Simulation summary

Y4Se3O2 (C2/m, No. 12), point defect Te_Se (6-fold site), on 1 of 9 sublattice sites by DFT-PBEsol => substitution energy 1.51 eV
Pb5S2SeTe2 (Imm2, No. 44), (010) face, 9.3 Å thick film by HSEsol => ionization energy 4.88 eV
Ti4GeC2P (P-6m2), neutral Ti vacancy (site 1 of 2), 32-atom cell by DFT-r2SCAN => average outward movement of the atoms coordinating the defect site 0.110 Å, max. displacement of host atoms 0.111 Å
Ba8Pt3S (R-3m), Sr substituting for Ba (next to 2 Pt and 1 S), 3.12% Sr by r2SCAN+rVV10 => electronic density of states near the Fermi level (within about 0.4 eV) 0.710 states/eV per atom
Na4InBr5 (I4/m), (001) surface, 12.2 Å film by DFT-r2SCAN => ionization energy 5.27 eV
Hf2S3Se (Pm), sheet, 3 layers by HISS+SOC => computed smallest direct gap 1.962 eV, orientationally averaged effective hole mass (harmonic average) 0.243 m_0
intermetallic InCu3Au4Sn4 (C2/m, No. 12) by PET-OMat-S (machine-learned potential) => ΔEf -0.09 eV per atom
niobium vanadium molybdenum boride NbVMo2B4 (Amm2, No. 38) by MACE-MPA-0 (machine-learned potential) (remark: without LO-TO splitting) => highest-frequency Γ mode without LO–TO splitting 729 1/cm